First-principles data

When Cu23ZnAs7PoS32 in Cm is calculated with r²SCANh, the volume is 18.5 Å³/atom. When CaSc8SiS10 in P1, #1 is calculated with r²SCAN, the volume is 20.3 Å³/atom. When Be2SeS in I-42d, #122 is calculated with r²SCAN, the volume is 15.8 Å³/atom. When HoZnPO in P63mc, #186 is calculated with r²SCAN, the volume is 16.2 Å³/atom.